Calculated properties

* *CCHCHCO + *O → *CCCHCO + *OH on Mo(110): r2SCAN+rVV10//rev-vdW-DF2 (remark: not checked against measurements) energy change of the surface reaction, each species adsorbed on its own 1.18 eV
* reaction Ru(EtCp)* + O* → Ru* + cyclo[C(CH2CH3)(O)CHCHCHCH]* on Ru(10-15): r2SCAN+rVV10//rev-vdW-DF2 (remark: this method puts whole depositions too far uphill) energy change of the surface reaction, each species adsorbed on its own 1.93 eV
* CF₃C(O)O* dissociation into CF₃* and CO₂* on Rh(111): rev-vdW-DF2 (remark: not checked against measurements) energy change of the surface reaction, each species adsorbed on its own 0.17 eV
* a-Al₂O₃ (7.2 OH/nm²), reaction [C2H5O]* + Mo(NtBu)2(NMe2)2 → NMe2* + [C2H5O]Mo(NtBu)2(NMe2) (Mo(NtBu)2(NMe2)2 = bis(tert-butylimido)bis(dimethylamido)molybdenum) at a full inhibitor layer of ethanol (bound by EtOH + OH* → C2H5O* + H2O; 5.4 per nm²), less one molecule per cell,, lateral cell area: 1.11 nm²: r2SCAN+rVV10 (remark: not checked against measurements; one patch of a glass that a learned potential made; the slab has a lower form) energy of the separated products relative to the separated reactants 0.39 eV
* Si(100)-(2×1):Cl with one Cl per dimer atom, reaction Cl* + SiH4 → H* + SiH3Cl, lateral cell area: 1.18 nm²: r2SCAN+rVV10 (remark: not checked against measurements; the gaseous product is hardly bound there) energy change of reaction from isolated reactants to adsorbed products 0.07 eV
* the reaction cyclo[CH(SiCl3)CHCHCHCH]* → cyclo[CH(SiCl2)CHCHCHCH]* + Cl* on Si-terminated C54-TiSi2(111): rev-vdW-DF2 (remark: not checked against measurements) energy change of the surface reaction, each species adsorbed on its own -0.45 eV
* amorphous-phase AlN, reaction Al-N + HBr → Al-Br + H-N of one molecule with one Al-N bond, one bond selected for low TS and product energies, r = 1.84 Å, CN(attacked Al) = 4 N, CN(leaving N) = 3 Al, angles to the bond at the leaving atom 104° and 120°: r2SCAN+rVV10 (remark: this method missed its lab check on reaction energies; a learned potential made the glass; other bonds change too; the search is unsure in glasses with a metal; the molecule falls apart with no barrier; the attacked bond doesn't fully break) overall reaction energy from the free gas molecule and guest-free glass to the product (negative if downhill) -0.79 eV
* model Ru native oxide: disordered RuO₂ overlayer on Ru(0001), 3.8 OH per nm², reaction OH* + BuSH → SBu* + H2O (BuSH = butanethiol), lateral cell area: 1.57 nm²: rev-vdW-DF2//r2SCAN+rVV10 (remark: not checked against measurements; its electronic state is in doubt; one patch of a glass that a learned potential made) energy change of reaction from isolated reactants to adsorbed products -1.74 eV
* the reaction TiCl4* + AlCl2* → AlCl3* + TiCl3* on Al-terminated γ-TiAl(110): optB88-vdW//rev-vdW-DF2 (remark: this method puts whole depositions too far uphill) energy change of the surface reaction, each species adsorbed on its own 0.30 eV
* a-SiO₂ (4.1 OH/nm²), reaction C4H12NOSi* + H* → C4H13NOSi at a full inhibitor layer of bis(dimethylamino)dimethylsilane (bound by SiMe2(NMe2)2 + H* → SiC4H12N* + C2H7N; 2.1 per nm²), lateral cell area: 1.45 nm²: rev-vdW-DF2//r2SCAN+rVV10 (remark: r2SCAN+rVV10 missed its lab check on layers' densities and losses; one patch of a glass that a learned potential made; the slab has a lower form) overall reaction energy to the desorbed, non-interacting products 2.14 eV
* H/Si(001)-(2×1), H-covered everywhere but the reaction site, reaction CH3* + H* → CH4(g) (recombinative desorption) at facing atoms of two dimer rows (Ge-CH3 and Ge-H), 2.36 nm² slab cell: RPBE//r2SCAN+rVV10 (remark: not checked against measurements; a state with two lone dangling bonds may have a lower, spin-polarized form) energy change of reaction, final state = separated products 0.94 eV, E_rxn, adsorbed final state, no desorption 1.06 eV, energy of desorption of the gaseous product -0.11 eV
* *SiHOH → *SiOH + *H on Mo₃Si(110) (Si-terminated): RPBE//rev-vdW-DF2 (remark: not checked against measurements) energy change of the surface reaction, each species adsorbed on its own 0.33 eV
* amorphous Si₃N₄ surface with 4.3 NH₂ and 4.3 NH groups per nm² after MoO₂Br₂ reacts with N-H* to form N-MoO₂Br* and release HBr, reaction MoO2Br* + H2 → MoHO2* + HBr, lateral cell area: 1.16 nm²: ωB97M-V//r2SCAN+rVV10 (remark: not checked against measurements; its edge-sharing tetrahedra may be unusually reactive; one patch of a glass that a learned potential made; the adsorbed by-product has given its proton to another atom; the precursor's own reaction is doubtful; the slab has a lower form) energy change of reaction from isolated reactants to adsorbed products 0.39 eV, energy required to desorb the gaseous product 0.87 eV
* the reaction SiCl3CH3* → SiCl2CH3* + Cl* on Si-terminated PtSi(011) (axes b < a < c): optB88-vdW//rev-vdW-DF2 (remark: not checked against measurements) energy change of the surface reaction, each species adsorbed on its own -1.34 eV
* dissociation step Al(N(CH₃)₂)Cl₂_ads → Al(N(CH₃)₂)Cl_ads + Cl_ads at the Al-terminated (100) facet of RuAl: optB88-vdW//rev-vdW-DF2 (remark: this method puts whole depositions too far uphill) energy change of the surface reaction, each species adsorbed on its own 0.52 eV
* the reaction CH3NCH2O* → CH3NCHO* + H* on Cu(111): optB88-vdW//rev-vdW-DF2 (remark: not checked against measurements) energy change of the surface reaction, each species adsorbed on its own -0.72 eV
* hydroxylated monoclinic HfO2(-111), with 2.3 terminal OH and 2.3 bridging OH per nm², reaction O-H* + HfCl4 → O-HfCl3* + HCl, 1.31 nm² cell: HSE06-D3(BJ)//r2SCAN+rVV10 (remark: not checked against measurements) energy change of reaction from isolated reactants to adsorbed products -2.67 eV, energy of the separated products relative to the separated reactants -1.95 eV, energy required to desorb the gaseous product 0.72 eV
* reaction C2H6* → 2 CH3* on Mo/N-terminated β-Mo2N(001): rev-vdW-DF2 (remark: not checked against measurements) energy change of the surface reaction, each species adsorbed on its own 0.00 eV
* IrCl(CO)₃(ads) → Ir(CO)₃(ads) + Cl(ads) on the Ir(111) surface: rev-vdW-DF2 (remark: this method puts whole depositions too far uphill) energy change of the surface reaction, each species adsorbed on its own -0.18 eV
* reaction CCHCHCHC* → CHCHCHC* + C* on Ni/Si-terminated NiSi(010) (axes b < a < c): rev-vdW-DF2 (remark: not checked against measurements; the surface itself rearranges) energy change of the surface reaction, each species adsorbed on its own -0.26 eV
* amorphous-phase HfAl₂O₅, reaction Al-O + NH3 → Al-NH2 + H-O of one molecule with one Al-O bond, 3 typical bonds, averaged: r2SCAN+rVV10 (remark: this method missed its lab check on reaction energies; a learned potential made the glass; the search is unsure in glasses with a metal; at some sites the attacked bond doesn't fully break) overall reaction energy from the free gas molecule and guest-free glass to the product (negative if downhill) 1.56 eV
* amorphous TiO2 with 4.1 OH per nm², reaction [C2H5O]* + HfCl4 → Cl* + [C2H5O]HfCl3 at a full inhibitor layer of ethanol (bound by EtOH + OH* → C2H5O* + H2O; 4.1 per nm²), 1.46 nm² cell: r2SCAN+rVV10 (remark: not checked against measurements; one patch of a glass that a learned potential made) energy of the separated products relative to the separated reactants -0.07 eV
* Si₄₀O₄₀N₁₈C₁₀H₁₄ model of amorphous SiOCN with 11 at.% hydrogen, reaction Si-C + H2 → Si-H + H-C of one molecule with one Si-C bond, at one 1.98 Å bond picked for a low transition state, with the attacked Si bonded to 2 O, 1 N and 1 C, and the leaving C to 2 H and 2 Si at angles of 97°, 109° and 140° to the bond: rev-vdW-DF2 on r2SCAN+rVV10 geometries (remark: the same calculation in r2SCAN+rVV10 missed its lab check on reaction energies; the glass is a bond-switching model) overall reaction energy from the free gas molecule and guest-free glass to the product (negative if downhill) -1.56 eV
* SiF₂_ads → SiF_ads + F_ads on silicon-terminated tetragonal MoSi₂(112): rev-vdW-DF2 (remark: not checked against measurements; the surface itself rearranges) energy change of the surface reaction, each species adsorbed on its own -0.12 eV
* the reaction Ni(dmap)2* + H* → Ni(dmap)* + Hdmap* on Si-terminated NiSi2(111), Hdmap: 1-dimethylamino-2-propanol, dmap: 1-dimethylamino-2-propoxide: RPBE//rev-vdW-DF2 (remark: this method puts whole depositions too far uphill) energy change of the surface reaction, each species adsorbed on its own -2.22 eV
* TiN(111), with a full layer of O in the places of the next N, and H on one O in three, carrying the product of O-H* + RuO4 → O* and (RuO4·H)*, reaction RuO3(OH)* + H2 → RuHO3* + H2O, lateral cell area: 0.93 nm²: r2SCAN+rVV10 (remark: not checked against measurements; the reference surface relaxed to a lower form) energy change of reaction from isolated reactants to adsorbed products -1.32 eV, energy of the separated products relative to the separated reactants 0.05 eV, energy required to desorb the gaseous product 1.37 eV
* LaF₃(0001) facet, ligand transfer F* + Hacac → acac* + HF, which hands acac to a top La atom (originally bonded to 9 F), lateral cell area of 1.33 nm²: rev-vdW-DF2//r2SCAN+rVV10 (remark: not checked against measurements; other bonds change too) reaction energy to the adsorbed products, referenced to the separated reactants, excluding desorption -0.36 eV
* elementary step CHNH* → CNH* + H* at the Al/Ir-terminated (110) surface of IrAl: rev-vdW-DF2 (remark: not checked against measurements) energy change of the surface reaction, each species adsorbed on its own -0.18 eV
* bare W(110) slab, reaction Ti(NMe2)4 → Ti(NMe2)3* + NMe2* (Ti(NMe2)4 = tetrakis(dimethylamido)titanium), lateral cell area: 1.13 nm²: RPBE//r2SCAN+rVV10 (remark: not checked against measurements) energy change of reaction from isolated reactants to adsorbed products 0.16 eV
* hydroxylated monoclinic ZrO2(-111), with 4.5 bridging OH per nm², reaction O-H* + RuCpEt(CO)2 → O-RuEt(CO)2* + CpH (RuCpEt(CO)2 = dicarbonyl(cyclopentadienyl)(ethyl)ruthenium), 1.33 nm² cell: ωB97M-V//r2SCAN+rVV10 (remark: not checked against measurements) energy change of reaction from isolated reactants to adsorbed products 0.56 eV, energy of the separated products relative to the separated reactants 1.60 eV, E(separated products) − E(separated reactants), with the surface annealed 0.88 eV, energy required to desorb the gaseous product 1.05 eV
* a-InGaZnO₄ (6.9 OH/nm²), reaction Ru(tmm)(CO)3 → Ru(tmm)(CO)2* + CO (Ru(tmm)(CO)3 = tricarbonyl(trimethylenemethane)ruthenium) at a full inhibitor layer of butanethiol (bound by BuSH + OH* → C4H9S* + H2O; 5.2 per nm²), less one molecule per cell,, lateral cell area: 1.16 nm²: rev-vdW-DF2//r2SCAN+rVV10 (remark: not checked against measurements; one patch of a glass that a learned potential made; the slab has a lower form) energy change of reaction from isolated reactants to adsorbed products 2.46 eV, energy of the separated products relative to the separated reactants 2.47 eV